Computed values

At the DFT (LDA) level, NbRuN2 [P2/m] shows a volume of 9.8 A^3/atom.
According to DFT (LDA), GeSi7 [Amm2] (at 6 GPa) has a volume of 18.7 A^3/atom.
According to DFT-PBEsol, β1-SiNi3 has a volume of 10.4 A^3/atom.
At the MACE-MPA-0 (machine-learned potential) level, CuNi [R-3m] shows a volume of 11.4 A^3/atom.
According to rigid-ion Morse (force field), TiZrBa2O6 [Fm-3m] (-1.2% uniaxial strain along [001]) has a volume of 13.7 A^3/atom.
At the MACE-MPA-0 (machine-learned potential) level, Sn2ScNaO6 [C2/m] shows a volume of 14.7 A^3/atom.
At the vdW-DF-cx level, SnGe [Imm2] shows a volume of 29.2 A^3/atom.
At the PET-OMat-S (machine-learned potential) level, NbBiAg2O6 [R-3] (at 2 GPa) shows a volume of 13.2 A^3/atom.